Computed values

spinel CdIn2O4 (Fd-3m)
functional: r²SCAN
shear modulus: 48 GPa
tensile modulus: 129 GPa

CuPt-ordered Ga₂AsP (R3m)
functional: HSE
calculated energy band gap: 1.9 eV
expt.: GaP0.5As0.5 (alloy, F-43m): band gap 2.05 eV

ferberite (FeWO₄)
functional: r2SCAN+U+rVV10
formation energy from the elements: -2.1 eV atom⁻¹
expt.: formation enthalpy -274.1 kcal/mol (298 K)

Na₂Au₂Sn (C2/c)
functional: r²SCAN
density: 7.89 g/cm3
signed distance to the hull of all other phases (positive above): 11 meV/atom
cohesive energy (E_coh): 2.80 eV atom⁻¹
DOS(EF): 0.28 per eV per atom

Pr₇Hg₃ (P6₃mc)
functional: r²SCAN
remark: 4f moments left out
magnetization M: 0.0 μB/atom

NiBSe₃ (C2/m)
functional: HSE06, on the structure from r2SCAN+rVV10
high-frequency dielectric constant (HSE06): 15.78

Ba4BiAsO (I4mm)
functional: r²SCAN
formation energy from the elements: -1.7 eV atom⁻¹

Y₃ZrN₄ (Cmmm)
functional: r²SCAN
lowest principal value of ρe-ph at 300 K from r2SCAN with any correction for spin-orbit interaction: 16.22 micro-ohm cm

BaMn2O4 (P21/m)
functional: Boltzmann equation in the hybrid HSE06
remark: without scattering by spins
anisotropy factor κ_lat(max)/κ_lat(min) at T = 300 K from the BTE with the HSE06 hybrid functional: 3.62
smallest principal value of the HSE06 BTE lattice thermal conductivity tensor at 300 K: 2.75 W/m-K
average lattice thermal conductivity at 300 K from the Boltzmann transport equation (HSE06): 5.29 W/m-K
κl,avg (HSE06, T = 300 K, grain size 20 nm): 3.51 W/m-K

TaIr₂ (Cmcm)
functional: r²SCAN
shear modulus: 135 GPa
tensile modulus: 353 GPa

ZnAlAsSe (R3m)
functional: r²SCAN
magnetization M: 0.0 μB/atom

SrWN3 (P21/c), (100) surface
functional: r2SCAN+rVV10
specific surface energy: 1.0 J m-2